Computed values

Q: What does r2SCAN give for Si: silicon with 1 Pt and 3 H added, in charge state +1, structure 5f8b08?
A: The energy relative to the starting structure is -0.41 eV.

Task: estimate the PBEsol result for HfO2: monoclinic HfO2 with 3 H added, in charge state +1, structure 31de1d.
Answer: energy relative to the starting structure -0.76 eV